Within r2SCAN with semicore states, a Ga atom (bonded to 4 O at 1.82 to 1.89 Å) in melt-quenched amorphous InGaZnO$_{4}$ (quench rate 3 K/ps) (quenched, defect-free, sample ID 8) (remark: such values missed their lab check; a learned potential made the glass) is found to have a ⁷¹Ga C_Q of 19.9 MHz.